Simulation summary

Ca8Mg2Pt (C2/m) by r2SCAN => interband ε2 (3 eV) 3.6, interband ε2 (5 eV) 3.1
FeNiB2 (Amm2) by r2SCAN => log moment slope with log volume 1.76, hydrostatic bulk modulus 260 GPa
Ba2VO4 (Pnma) by r2SCAN+U => magnetisation 0.097 T
Pd6Pt2Ge (P-1) by HSE06 => computed band gap 0.00 eV
Ca7Cu17O24 (Pmm2) by r2SCAN+U => nearest neighbours (Cu–O) 1.88 Å, nearest neighbours (Ca–O) 2.20 Å
La2MgGaSe5 (Cmc21) by r2SCAN+rVV10 => electrons per atom (filled shells, La 5d) 1.8, electrons per atom (filled shells, La 4f) 0.2, band centre from the Fermi level (filled shells, La 4f) -3.20 eV, electrons per atom (filled shells, Ga 4s) 1.2, band centre from the Fermi level (filled shells, Ga 4s) -7.99 eV, electrons per atom (filled shells, Ga 4p) 1.7
Cs3Sb2I9 (P-3m1) by r2SCAN+rVV10 => hole mass (in the ab plane) 1.5 m_e, hole mass (along c) 0.45 m_e
RbCaMnCl6 (C2) by r2SCAN+U+rVV10 shifted to the HSE06 gap => refractive index at long wavelengths 1.72, electronic permittivity 2.96, refractive index at 589 nm 1.73, birefringence at long wavelengths 0.157, birefringence at 589 nm 0.279, onset of direct absorption at 1 per μm 1.99 eV
AgMn2S4 (Fd-3m) by r2SCAN => states at the Fermi level 0.37 per eV per atom
perovskite HoScO3 by r2SCAN => electrons per atom (filled shells, Ho 5d) 1.2, band centre from the valence band top (filled shells, Ho 5d) -2.29 eV, electrons per atom (filled shells, Sc 3d) 1.2, band centre from the valence band top (filled shells, Sc 3d) -2.30 eV, electrons per atom (filled shells, O 2p) 5.0, band centre from the valence band top (filled shells, O 2p) -1.68 eV
Y2PtIn3 (Pmm2) by r2SCAN => nearest neighbours (Pt–In) 2.70 Å, nearest neighbours (In–In) 2.80 Å, nearest neighbours (Y–Pt) 3.02 Å, nearest neighbours (Y–In) 3.11 Å
CaRhPdP2 (I-4m2) by r2SCAN => field gradient Vzz (P) 3.61 ×10²¹ V/m², field gradient's asymmetry (P) 0.14
Cs3(B12H12)Cl (R-3m) by HSE06 => computed least direct gap 6.38 eV, computed band gap with spin-orbit coupling 6.35 eV
CrMo2Te4Se2 (R3m) by r2SCAN+rVV10 => electrons per atom (filled shells, Te 5p) 4.0, band centre from the Fermi level (filled shells, Te 5p) -3.02 eV, electrons per atom (filled shells, Se 4p) 4.4, band centre from the Fermi level (filled shells, Se 4p) -2.91 eV
Ba6SbS2Br3 (C2/m) by r2SCAN+rVV10 => computed band gap with spin-orbit coupling 0.00 eV
C11H14Ag2I3NS2 (P-1) by r2SCAN+rVV10 => electrons per atom (filled shells, H 1s) 0.6, band centre from the valence band top (filled shells, H 1s) -5.81 eV, electrons per atom (filled shells, S 3p) 3.7, band centre from the valence band top (filled shells, S 3p) -4.41 eV, electrons per atom (filled shells, I 5p) 5.5, band centre from the valence band top (filled shells, I 5p) -1.50 eV
Y2IrSi3 (P6_3/mmc) by r2SCAN => absorption of a small sphere in water (400 to 700 nm) 14 μm²/μm³, absorption of a small sphere in water (700 to 1350 nm) 5.6 μm²/μm³
Na3FeH7 (P4_2/mnm) by r2SCAN => hole mass (in the ab plane) 38 m_e
LaCoAl (P21/c) by r2SCAN => unscreened plasma energy of free electrons 2.19 eV, least unscreened plasma energy over polarisations 1.95 eV, lowest plasmon 13.52 eV, sunlight absorbed by an opaque piece 49 %, daylight through a 10 nm film 24 %, width of hyperbolic range 0.00 eV
BiRuTe (P2_1/c), 99Ru Mössbauer effect by r2SCAN => isomer shift against Ru metal (Ru) -0.60 mm/s, quadrupole coupling (Ru) -0.41 mm/s, field gradient Vzz (Ru) -5.30 ×10²¹ V/m², field gradient's asymmetry (Ru) 0.23
Y5Sn2Ge2 (Cmce) by r2SCAN => mean Bader charge (Y) 1.59 e, mean Bader charge (Sn) -1.94 e, mean Bader charge (Ge) -2.03 e
TeSO4 (C2/c) by r2SCAN+rVV10 => electron mass (at 2° from the normal to the bc plane) 0.93 m_e, electron mass (along b) 3.2 m_e, electron mass (at 2° from c) 26 m_e
GaSbCl6 (P2_1/c) by r2SCAN+rVV10 => electrons per atom (filled shells, Cl 3p) 5.4, band centre from the valence band top (filled shells, Cl 3p) -1.66 eV
Ba2GaAl2 (C2/m) by r2SCAN => elastic constant (C44) 27.8 GPa, elastic constant (C55) 23.3 GPa, elastic constant (C66) 15.1 GPa, elastic constant (C15) -1.5 GPa, elastic constant (C25) -0.9 GPa, elastic constant (C35) -7.3 GPa